Computed values

Calculations on an O atom (bonded to 2 In and 1 Ga at 1.82 to 2.24 Å) in underdense amorphous InGaZnO$_4$ of density 5.24 g/cm³ (defect-free, quenched sample 4) with r2SCAN with semicore states (remark: such values missed their lab check; a learned potential made the glass) yield a quadrupole coupling C_Q of ¹⁷O of 5.31 MHz.